Task: estimate the PBEsol result for monoclinic GaIn3Sc2N6 (space group C2/m).
Answer: formation energy -0.58 eV/atom

Task: estimate the HSE06 result for cubic Cu4ZrMg (space group F-43m).
Answer: volume 14.7 Å^3/atom

Q: What does PBEsol give for trigonal Al2LaSrSi2 (space group P-3m1)?
A: The volume is 23.2 Å^3/atom.

Q: What does PBEsol give for orthorhombic AgRbH2Cl4 (space group I222) (at the lattice parameters of RbAgH2Br4)?
A: The calculated bandgap is 3.10 eV.

Task: estimate the PET-MAD-S 1.6 (machine-learned potential) result for MoSi (space group Pm-3m).
Answer: volume 13.7 Å^3/atom

Task: estimate the PET-OMat-S (machine-learned potential) result for Y3ScCu4 (space group P4/mmm) (remark: without LO-TO splitting).
Answer: highest Γ-point phonon frequency 202 cm-1

Q: What does PBEsol give for monoclinic ordered Ta0.5Nb0.5Pd5 (space group C2/m)?
A: The formation energy is -0.40 eV/atom.

Q: What does SOGGA give for orthorhombic Ni2Nb (space group Immm)?
A: The volume is 12.5 Å^3/atom.

Task: estimate the PBEsol result for tetragonal Cs2GeCl5Br (space group I4mm).
Answer: volume 30.4 Å^3/atom

Task: estimate the r2SCAN result for tetragonal K2TeCl4 (space group I4/mmm) (remark: without LO-TO splitting).
Answer: highest Γ-point phonon frequency 259 cm-1

Q: What does optB88-vdW give for trigonal Zn2HgCd3S6 (space group P3m1)?
A: The volume is 24.4 Å^3/atom.

Task: estimate the LDA result for CsPbBr3 (space group I4/mcm) (+0.8% biaxial strain in the (110) plane).
Answer: total energy per atom referenced to zero strain 0.797 meV per atom and direction-averaged in-plane stress σip (positive for tension) 0.429 GPa

Q: What does PBEsol give for orthorhombic Ru4WTi3 (space group Pmmm) (remark: without LO-TO splitting)?
A: The highest Γ-point phonon frequency is 277 cm-1.

Task: estimate the r2SCAN result for KLaZr2O6 (space group Imm2).
Answer: effective mass of electrons 1.02 m_e

Q: What does r²SCAN+D3(BJ) give for orthorhombic FeAs2O (space group Pmc21) (uniaxial strain ∥ [100]: -1.2%)?
A: The magnetic moment per atom is 0.00 μB per atom.

Q: What does PET-OMAD-S (machine-learned potential) give for cubic In2Pt (space group Fm-3m)?
A: The VRH shear modulus G is 26.67 GPa, the Young's modulus (Voigt–Reuss–Hill average) is 73.39 GPa, the C11 is 131.5 GPa, the C12 is 82.11 GPa, the C44 is 28.08 GPa and the Γ-point frequency of the computational cell's topmost phonon branch is 164.4 cm-1.